At the rev-vdW-DF2 with HSE06 band edges level, a Cl-for-O substitution in LiNbO3-type lithium metatantalate (μi = μi(pure element) for every species) (remark: not converged with the cell's size; not checked against measurements) shows a midgap formation energy of 2.27 eV and a lowest-formation-energy charge state at midgap of 1 e.
At the r2SCAN+rVV10 with HSE06 band edges level, an interstitial C atom in ordered GeSe0.75S0.25 (space group P-1) (atomically ordered alloy, each species in equilibrium with its pure elemental phase) (remark: a lower state may be missing; not checked against measurements) shows a midgap formation energy of 2.87 eV and a lowest-formation-energy charge state at midgap of -2 e.
According to rev-vdW-DF2 with HSE06 band edges, an As-for-N substitution in ordered Ga0.125Al0.875N (space group Cm) (chemically ordered alloy, host site 2a with 3 Al/1 Ga coordination, d_avg = 1.91 Å, Δμ = 0 relative to the pure elements) (remark: not checked against measurements) has a midgap formation energy of 5.49 eV and a lowest-formation-energy charge state at midgap of 0.00 e.
At the rev-vdW-DF2 with HSE06 band edges level, an As-for-Pb substitution in tetragonal lead(II) titanate (space group P4mm) (μi = μi(pure element) for every species) (remark: not checked against measurements) shows a midgap formation energy of 0.83 eV and a lowest-formation-energy charge state at midgap of 1 e.
At the HSE06 level, a H-for-O substitution in PbZrO3 (lead(II) zirconate) (space group Pbam) (site 4g, 2 × Zr + 1 × Pb, mean distance 2.21 Å, all Δμ = 0 relative to the elemental phases) (remark: not checked against measurements) shows a midgap formation energy of 3.41 eV, a lowest-formation-energy charge state at midgap of 1 e, a formation energy at the VBM for charge state +1 of 1.47 eV and a formation energy at the VBM for charge state -1 of 8.14 eV.
At the rev-vdW-DF2 with HSE06 band edges level, a Gd-for-Ge substitution in alpha-germanium(II) telluride (μi = μi(pure element) for every species) (remark: the guest's 4f shell is frozen; not checked against measurements) shows a midgap formation energy of -2.34 eV and a lowest-formation-energy charge state at midgap of 1 e.
According to r2SCAN with HSE06 band edges, a Pt-for-Zr substitution in polar orthorhombic zirconium(IV) oxide (μi = μi(pure element) for every species) (remark: not checked against measurements) has a midgap formation energy of 10.50 eV and a lowest-formation-energy charge state at midgap of 0.00 e.
According to HSE06, an interstitial Fe atom in cubic diamond (carbon) (μi = μi(pure element) for every species) (remark: a lower state may be missing; a hybrid suits this metal reservoir poorly; not checked against measurements) has a midgap formation energy of 15.24 eV, a lowest-formation-energy charge state at midgap of 0.00 e, a formation energy at the VBM for charge state +2 of 13.72 eV, a formation energy at the VBM for charge state +1 of 13.74 eV, a formation energy at the VBM for charge state 0 of 15.24 eV and a formation energy at the VBM for charge state -1 of 18.79 eV.
According to HSE06, a H-for-S substitution in 1T-hafnium(IV) sulfide (space group P-3m1) (μi = μi(pure element) for every species) (remark: not checked against measurements) has a midgap formation energy of 1.97 eV, a lowest-formation-energy charge state at midgap of 1 e, a formation energy at the VBM for charge state +1 of 1.06 eV and a formation energy at the VBM for charge state 0 of 2.78 eV.
According to rev-vdW-DF2 with HSE06 band edges, a Ba-for-In substitution in ZnInGaO4 (IGZO) (space group R3m) (μi = μi(pure element) for every species) (remark: not checked against measurements) has a midgap formation energy of 0.56 eV and a lowest-formation-energy charge state at midgap of -1 e.
At the HSE06 level, an interstitial Mg atom in 4H-carborundum (μi = μi(pure element) for every species) (remark: a lower state may be missing; not checked against measurements) shows a midgap formation energy of 5.28 eV, a lowest-formation-energy charge state at midgap of 2 e and a formation energy at the VBM for charge state +2 of 2.15 eV.
According to HSE06, an interstitial B atom in alpha-trisilicon tetranitride (space group P31c) (μi = μi(pure element) for every species) (remark: a lower state may be missing; the guest may have taken a host atom's site; not checked against measurements) has a midgap formation energy of 5.29 eV, a lowest-formation-energy charge state at midgap of 1 e and a formation energy at the VBM for charge state +1 of 2.22 eV.
At the r2SCAN with HSE06 band edges level, interstitial W in zinc-blende BP (space group F-43m) (with the pure elements as reservoirs) (remark: a lower state may be missing; not checked against measurements) shows a midgap formation energy of 7.04 eV and a lowest-formation-energy charge state at midgap of 0.00 e.
At the r2SCAN with HSE06 band edges level, Sb on Al's site in zinc-blende AlP (space group F-43m) (with the pure elements as reservoirs) (remark: not checked against measurements) shows a midgap formation energy of 2.89 eV and a lowest-formation-energy charge state at midgap of 2 e.
According to HSE06, an In-for-Ge substitution in α-germanium(II) selenide (μi = μi(pure element) for every species) (remark: not checked against measurements) has a midgap formation energy of -0.24 eV, a lowest-formation-energy charge state at midgap of -1 e, a formation energy at the VBM for charge state +1 of -0.34 eV, a formation energy at the VBM for charge state 0 of -0.04 eV and a formation energy at the VBM for charge state -1 of 0.44 eV.
According to rev-vdW-DF2 with HSE06 band edges, a Sn-for-Sb substitution in cubic aluminium antimonide (μi = μi(pure element) for every species) (remark: not checked against measurements) has a midgap formation energy of 0.78 eV and a lowest-formation-energy charge state at midgap of -1 e.
At the r2SCAN with HSE06 band edges level, a B-for-Ti substitution in anatase titanium(IV) oxide (space group I41/amd) (μi = μi(pure element) for every species) (remark: not checked against measurements) shows a midgap formation energy of 5.36 eV and a lowest-formation-energy charge state at midgap of -1 e.
According to rev-vdW-DF2 with HSE06 band edges, a C-for-As substitution in monoclinic diarsenic triselenide (space group P21/c) (Wyckoff site 4e with 3 Se neighbors at an average distance of 2.42 Å, chemical potentials set to those of the pure elements) (remark: not checked against measurements) has a midgap formation energy of 3.18 eV and a lowest-formation-energy charge state at midgap of 0.00 e.
At the rev-vdW-DF2 with HSE06 band edges level, a Sc-for-Sn substitution in rutile tin(IV) oxide (space group P42/mnm) (μi = μi(pure element) for every species) (remark: not checked against measurements) shows a midgap formation energy of -3.08 eV and a lowest-formation-energy charge state at midgap of -1 e.
According to r2SCAN with HSE06 band edges, a Cu-for-Sc substitution in C-type scandium sesquioxide (substitutional 8a site bonded to 6 O, mean bond length at the site 2.12 Å, atoms exchanged with the pure elemental phases) (remark: not checked against measurements) has a midgap formation energy of 8.26 eV and a lowest-formation-energy charge state at midgap of -1 e.
At the HSE06 level, an interstitial B atom in diamond-cubic germanium (μi = μi(pure element) for every species) (remark: an unsure finite-size correction; a lower state may be missing; the guest may have taken a host atom's site; not checked against measurements) shows a midgap formation energy of 4.14 eV, a lowest-formation-energy charge state at midgap of 1 e and a formation energy at the VBM for charge state +1 of 3.77 eV.
At the r2SCAN+rVV10 with HSE06 band edges level, H on As's site in In3AlAs4 (space group P-43m) (an ordered alloy, with the pure elements as reservoirs) (remark: not checked against measurements) shows a midgap formation energy of 2.58 eV and a lowest-formation-energy charge state at midgap of 0.00 e.
According to rev-vdW-DF2 with HSE06 band edges, Sr on Mo's site in 2H-MoS2 (space group P63/mmc) (with the pure elements as reservoirs) (remark: a lower state may be missing; not checked against measurements) has a midgap formation energy of 4.20 eV and a lowest-formation-energy charge state at midgap of -1 e.
According to HSE06, a Ru-for-Mo substitution in 2H-molybdenum(IV) selenide (μi = μi(pure element) for every species) (remark: a hybrid suits this metal reservoir poorly; not checked against measurements) has a midgap formation energy of 2.04 eV, a lowest-formation-energy charge state at midgap of 0.00 e, a formation energy at the VBM for charge state +1 of 1.59 eV, a formation energy at the VBM for charge state 0 of 2.04 eV and a formation energy at the VBM for charge state -1 of 3.20 eV.
At the r2SCAN+rVV10 with HSE06 band edges level, a P-for-Sb substitution in zinc-blende indium monoantimonide (space group F-43m) (μi = μi(pure element) for every species) (remark: an unsure finite-size correction; not checked against measurements) shows a midgap formation energy of -0.02 eV and a lowest-formation-energy charge state at midgap of 0.00 e.
At the r2SCAN with HSE06 band edges + a polaron self-interaction correction level, an interstitial P atom in zinc-blende ZnSe (μi = μi(pure element) for every species) (remark: a lower state may be missing; not checked against measurements) shows a midgap formation energy of 3.41 eV and a lowest-formation-energy charge state at midgap of 0.00 e.
At the r2SCAN with HSE06 band edges level, a Ta-for-Hf substitution in monoclinic hafnium(IV) oxide (μi = μi(pure element) for every species) (remark: not checked against measurements) shows a midgap formation energy of 1.75 eV and a lowest-formation-energy charge state at midgap of 1 e.
At the rev-vdW-DF2 with HSE06 band edges level, an interstitial Cr atom in normal spinel magnesium aluminium oxide (μi = μi(pure element) for every species) (remark: a lower state may be missing; an unsure finite-size correction; not checked against measurements) shows a midgap formation energy of 4.56 eV and a lowest-formation-energy charge state at midgap of 3 e.
According to HSE06, a B-for-Al substitution in ordered Sc0.125Al0.875N (space group Cm) (ordered alloy, Wyckoff 4b, NN: 4 N, d_avg = 1.89 Å, Δμi = 0 vs. pure elements) (remark: not checked against measurements) has a midgap formation energy of 2.52 eV, a lowest-formation-energy charge state at midgap of 0.00 e, a formation energy at the VBM for charge state 0 of 2.52 eV and a formation energy at the VBM for charge state -1 of 7.87 eV.
According to rev-vdW-DF2 with HSE06 band edges, a Re-for-In substitution in zinc-blende indium monoarsenide (μi = μi(pure element) for every species) (remark: not checked against measurements) has a midgap formation energy of 2.67 eV and a lowest-formation-energy charge state at midgap of 1 e.
According to rev-vdW-DF2 with HSE06 band edges, interstitial Ti in zinc-blende GaAs (space group F-43m) (with the pure elements as reservoirs) (remark: a lower state may be missing; not checked against measurements) has a midgap formation energy of 1.76 eV and a lowest-formation-energy charge state at midgap of 1 e.
At the r2SCAN with HSE06 band edges level, a La-for-Ti substitution in cubic strontium titanium trioxide (space group Pm-3m) (μi = μi(pure element) for every species) (remark: not converged with the cell's size; not checked against measurements) shows a midgap formation energy of 4.48 eV and a lowest-formation-energy charge state at midgap of -1 e.